| formula | symmetry | functional | result |
|---|---|---|---|
| CrAmS$_3$ | Pnma, no. 62 | r²SCAN | Cr–S nearest-neighbor distance 2.36 Å; Am–S nearest-neighbor distance 2.92 Å |
| LiAgRuCl$_6$ | P-31c, no. 163 | r²SCAN | Ru–Cl nearest-neighbor distance 2.34 Å; Li–Cl nearest-neighbor distance 2.52 Å; Ag–Cl nearest-neighbor distance 2.72 Å |
| Ni$_{15}$CuSb$_4$ | P4/mmm, no. 123 | r²SCAN | Ni–Cu nearest-neighbor distance 2.46 Å; nearest-neighbour Ni–Ni distance 2.46 Å; Ni–Sb nearest-neighbor distance 2.56 Å |
| Ce$_3$Pd$_4$Si$_4$ | Immm, no. 71 | r²SCAN | nearest-neighbour Si–Si distance 2.39 Å; Pd–Si nearest-neighbor distance 2.43 Å; Ce–Pd nearest-neighbor distance 3.18 Å; Ce–Si nearest-neighbor distance 3.18 Å |
| Mg$_2$PdAu$_6$ | C2/m, no. 12 | r²SCAN | Mg–Pd nearest-neighbor distance 2.78 Å; nearest-neighbour Au–Au distance 2.79 Å; Mg–Au nearest-neighbor distance 2.80 Å |
| ZrIr4Zn2Sn | P4/mmm | r²SCAN | Ir–Sn nearest-neighbor distance 2.70 Å; Ir–Zn nearest-neighbor distance 2.70 Å; Zr–Ir nearest-neighbor distance 2.75 Å |
| CaScAl | P6$_3$/mmc, no. 194 | r²SCAN | Sc–Al nearest-neighbor distance 2.94 Å; nearest-neighbour Ca–Ca distance 3.34 Å |
| Sr3LaMn2Ti2O12 | P1 | r²SCAN+U | Ti–O nearest-neighbor distance 1.88 Å; Mn–O nearest-neighbor distance 1.89 Å; La–O nearest-neighbor distance 2.51 Å; Sr–O nearest-neighbor distance 2.58 Å |
| La$_{12}$Co$_7$Al | R-3, no. 148 | r²SCAN | La–Co nearest-neighbor distance 2.33 Å; Co–Al nearest-neighbor distance 2.43 Å |
| TlC3H2Se | P-1 | r²SCAN | C–H nearest-neighbor distance 1.08 Å; nearest-neighbour C–C distance 1.39 Å; C–Se nearest-neighbor distance 1.92 Å; Tl–Se nearest-neighbor distance 3.14 Å |
| orthorhombic RbAsBr4 | No. 63 | r²SCAN+rVV10 | As–Br nearest-neighbor distance 2.43 Å; Rb–Br nearest-neighbor distance 3.66 Å |
| Zr$_3$Co$_6$Ge$_2$ | Im-3m, no. 229 | r²SCAN | Co–Ge nearest-neighbor distance 2.42 Å; Zr–Co nearest-neighbor distance 2.67 Å |
| (C$_3$H$_5$ON$_2$)(NO$_3$) | Cc, no. 9 | r²SCAN+rVV10 | H–O nearest-neighbor distance 1.02 Å; H–N nearest-neighbor distance 1.04 Å; C–H nearest-neighbor distance 1.07 Å; O–N nearest-neighbor distance 1.23 Å; C–N nearest-neighbor distance 1.33 Å |
| titanium trisulfide (TiS$_3$) | Cmcm, no. 63 | r²SCAN+rVV10 | nearest-neighbour S–S distance 2.04 Å; Ti–S nearest-neighbor distance 2.46 Å |
| WRu$_3$ | P6$_3$/mmc, no. 194 | r²SCAN | W–Ru nearest-neighbor distance 2.68 Å |
| Cs$_2$AgBr$_3$ | Pnma, no. 62 | r²SCAN+rVV10 | Ag–Br nearest-neighbor distance 2.68 Å; Cs–Br nearest-neighbor distance 3.58 Å |
| lithium cobalt silicate (Li$_2$CoSiO$_4$) | Pmn2$_1$, no. 31 | r²SCAN+U | Si–O nearest-neighbor distance 1.64 Å; Li–O nearest-neighbor distance 1.93 Å; Co–O nearest-neighbor distance 1.98 Å |
| TlBaSrYCu2O7 | Pm | r²SCAN+U | Cu–O nearest-neighbor distance 1.92 Å; Tl–O nearest-neighbor distance 2.09 Å; Y–O nearest-neighbor distance 2.39 Å; Sr–O nearest-neighbor distance 2.48 Å; Ba–O nearest-neighbor distance 2.69 Å |
| Zr$_3$Zn | Pmma, no. 51 | r²SCAN | Zr–Zn nearest-neighbor distance 2.84 Å; nearest-neighbour Zr–Zr distance 3.00 Å |
| La$_5$Pt$_2$N$_2$ | Ima2, no. 46 | r²SCAN+rVV10 | La–N nearest-neighbor distance 2.34 Å; La–Pt nearest-neighbor distance 2.93 Å |
| Pd$_2$AuGa$_2$ | P4/mbm, no. 127 | r²SCAN | Pd–Ga nearest-neighbor distance 2.56 Å; Au–Ga nearest-neighbor distance 2.73 Å |
| L12 Ni$_3$Ga | - | r²SCAN | Ni–Ga nearest-neighbor distance 2.50 Å; nearest-neighbour Ni–Ni distance 2.50 Å |
| Pd2RuO6 | P42/mnm | r²SCAN | Ru–O nearest-neighbor distance 1.94 Å; Pd–O nearest-neighbor distance 1.99 Å |
| Rh5Zn6 | Immm | r²SCAN | Rh–Zn nearest-neighbor distance 2.53 Å |